DFT results

Compound  Functional  Nearest-neighbour N_ads–Ir_surf distance [Å]  Largest C-H bond length inside the adsorbate [Å]  Largest C-N bond length inside the adsorbate [Å]
N(CH3)2 adsorbed on Ir(111)  rev-vdW-DF2  2.14  1.11  1.48